formula & space group & system & method & remark & result \\
\hline
cubic palladium diselenide & - & arsenic atom occupying a palladium lattice site (AsPd), substituted fraction x = 1/8 & HSE & - & substitutional energy 1.56 eV \\
Fe6In2Sn3Pb & Imm2 & - & PET-OMat-S (machine-learned potential) & not the ground state & G_Hill 50.04 GPa; VRH-averaged elastic modulus E 125.6 GPa; highest Gamma-point phonon wavenumber of the calculated cell 239.6 1/cm; energy of mixing ΔE_mix (reference states: Fe3InSn2 and Fe3InPb2, both in space group P6/mmm) 4.312 meV atom⁻¹; Poisson's ratio (Hill) 0.255; v_L (polycrystal) 4.239 km/s \\